Simulation summary

Mo(HCl)(NH₂)Cl₂ adsorbed on the Mo/N-terminated (001) surface of β-Mo₂N was studied in rev-vdW-DF2 (remark: some starts fell apart, so it may be short-lived), where its shortest bond from adsorbate Mo to surface Mo equals 2.31 Å, its shortest bond from adsorbate Cl to surface Mo equals 2.46 Å, its shortest bond from adsorbate N to surface Mo equals 2.13 Å, its longest Mo-Cl bond length within the adsorbate equals 2.79 Å, its Cl-H bond length within the adsorbate equals 1.31 Å and its Mo-N bond length within the adsorbate equals 2.11 Å.

MoOCl4 adsorbed on Mo(321) precovered with 10.8 H per nm² (1.11 nm² cell) was studied in rev-vdW-DF2 (remark: it may split as it lands), where its shortest bond from adsorbate Mo to surface Mo equals 2.64 Å, its shortest bond from adsorbate Cl to surface Mo equals 2.46 Å, its shortest bond from adsorbate O to surface Mo equals 2.05 Å, its longest Mo-Cl bond length within the adsorbate equals 2.58 Å and its Mo-O bond length within the adsorbate equals 2.01 Å.